Compound & Space group & Case & Theory & Remark & Result \\
\hline
Ti3Se2S4 & #12 & - & BEEF-vdW & - & electronic density of states near the Fermi level (within about 0.2 eV) 0.177 states/eV per atom \\
MgLuZn & P-62m & - & AM05 & - & electronic density of states near the Fermi level (within about 0.2 eV) 0.649 states/eV per atom \\
Ca3Zn2Ga & #123 & (100)-plane biaxial strain: +0.5% & WC & - & electronic density of states near the Fermi level (within about 0.2 eV) 0.514 states/eV per atom; E(ε) − E(0) 0.161 meV atom⁻¹; mean biaxial stress (tension positive) 0.316 GPa \\
WS2 & #186 & keeping the SnS2 lattice & optB86b-vdW & - & electronic density of states near the Fermi level (within about 0.2 eV) 0.787 states/eV per atom \\
Sc2Te & #139 & (001)-plane biaxial strain: +3% & HISS & - & electronic density of states near the Fermi level (within about 0.2 eV) 0.875 states/eV per atom; E(ε) − E(0) 17.77 meV atom⁻¹; mean biaxial stress (tension positive) 3.846 GPa \\
Mg3Lu & Fm-3m & - & PBEsol+SOC & - & electronic density of states near the Fermi level (within about 0.2 eV) 0.460 states/eV per atom \\
CoNiTe2O2 & #99 & (001)-plane biaxial strain: +2.4% & LDA+U & - & electronic density of states near the Fermi level (within about 0.2 eV) 0.631 states/eV per atom; spin polarization near the Fermi level -26.86 %; largest atomic spin magnetic moment 2.336 μB \\
VPd2Ag & #123 & - & GGA-PBEsol & - & electronic density of states near the Fermi level (within about 0.2 eV) 0.924 states/eV per atom; mean Fermi speed 3.460 10⁵ m/s; shear modulus (VRH average) 67.57 GPa; Young's modulus E in the Hill approximation 180.0 GPa; C11 302.3 GPa; C12 96.48 GPa \\
WC-type ZrTe & - & (10-10)-plane biaxial strain: +0.8% & LDA & - & electronic density of states near the Fermi level (within about 0.2 eV) 0.141 states/eV per atom; E(ε) − E(0) 1.725 meV atom⁻¹; mean biaxial stress (tension positive) 1.527 GPa \\
V5Mo2 & #166 & keeping the Nb5Mo2 lattice & r²SCAN & - & electronic density of states near the Fermi level (within about 0.2 eV) 1.435 states/eV per atom \\
CaRh2GaSi & #107 & - & optB88-vdW & - & electronic density of states near the Fermi level (within about 0.2 eV) 0.422 states/eV per atom \\
NbNi5 & #189 & - & GGA-PBEsol & - & electronic density of states near the Fermi level (within about 0.2 eV) 0.842 states/eV per atom; shear modulus (VRH average) 82.17 GPa; Young's modulus E in the Hill approximation 220.6 GPa; C11 342.5 GPa; C12 194.5 GPa; C13 156.9 GPa \\
Pd5InP & P4/mmm & on the lattice of Ni5InP & r²SCAN & - & electronic density of states near the Fermi level (within about 0.2 eV) 0.103 states/eV per atom \\
B3AlP2As2 & #160 & - & TASK & - & electronic density of states near the Fermi level (within about 0.2 eV) 0.072 states/eV per atom \\
Si3C & #44 & - & vdW-DF3-opt2 & - & electronic density of states near the Fermi level (within about 0.2 eV) 0.134 states/eV per atom \\
ScNi4Sb & #216 & - & r²SCAN & doubtful: the average over energy may be far from the value at the Fermi level itself, and can even change the other way & electronic density of states near the Fermi level (within about 0.2 eV) 0.945 states/eV per atom \\
Fe4Al3Si & #123 & - & HSE06 & doubtful: it relaxed to a cell whose proportions differ from the given one's by over 8% & electronic density of states near the Fermi level (within about 0.2 eV) 0.219 states/eV per atom; spin polarization near the Fermi level -18.58 %; largest atomic spin magnetic moment 2.956 μB \\
SnTiSe2Te2 & #156 & - & rev-vdW-DF2 & - & electronic density of states near the Fermi level (within about 0.2 eV) 0.433 states/eV per atom \\
PtPd6Ag & #225 & - & HSE06 & - & electronic density of states near the Fermi level (within about 0.2 eV) 1.249 states/eV per atom \\
La2Pt4ZnAg3 & #21 & - & GGA-PBEsol & - & electronic density of states near the Fermi level (within about 0.2 eV) 0.378 states/eV per atom \\
RbVTe3 & #20 & keeping the CsVTe3 lattice & GGA-PBEsol & doubtful & electronic density of states near the Fermi level (within about 0.2 eV) 0.288 states/eV per atom \\
Zr2GaC & #160 & - & GGA-PBEsol & - & electronic density of states near the Fermi level (within about 0.2 eV) 0.377 states/eV per atom; mean Fermi speed 4.539 10⁵ m/s; shear modulus (VRH average) 87.53 GPa; Young's modulus E in the Hill approximation 215.7 GPa; C11 272.2 GPa; C12 77.90 GPa \\
HfOs4Pt & #216 & - & LDA & - & electronic density of states near the Fermi level (within about 0.2 eV) 1.528 states/eV per atom \\
antiperovskite Lu3InN & Pm-3m & - & BEEF-vdW & - & electronic density of states near the Fermi level (within about 0.2 eV) 0.410 states/eV per atom \\